First-principles data

Q: What does r2SCAN (VASP, relaxed) give for Ga_Si at the a-Ti$_{0.33}$Si$_{0.67}$/Si contact (plane 3, site 4, 4 Si neighbours, sample 2)?
A: The segregation energy from the bulk is -0.62 eV, the shift of the electron barrier is 0.500 eV and the volume added by the dopant is -2.25 Å³.

Task: estimate the HSE06 with spin–orbit coupling result for Se-doped a-Ti$_{0.50}$Si$_{0.50}$/Si contact sample 11 (dopant on Si site 3, layer 2, coordination: 3 Ti + 3 Si).
Answer: segregation energy from the bulk -1.92 eV and shift of the electron barrier -0.058 eV

Q: What does HSE06 with spin–orbit coupling give for substitutional P on Ge site 20 (7 Ti and 1 Si neighbors) in the amorphous Ti$_{0.50}$(Si,Ge)0.50 contact film on Si$_{0.5}$Ge$_{0.5}$ (wide sample 3)?
A: The segregation energy from the bulk is -1.42 eV and the shift of the electron barrier is 0.029 eV.

Task: estimate the HSE06 with spin–orbit coupling result for Sb for Ge in plane 4 (site 3, with 1 Ge and 3 Si as neighbours) at a contact of amorphous Ti0.50(Si,Ge)0.50 on Si0.5Ge0.5, sample 6.
Answer: segregation energy from the bulk -0.59 eV and shift of the electron barrier -0.707 eV